First-principles data

1. SnIrO4 (space group Cmmm): HSE06 theoretical Eg 1.0 eV
2. delafossite CuAlO2 (space group R-3m), start: r²SCAN: GW (G0W0 from r²SCAN) theoretical Eg 3.1 eV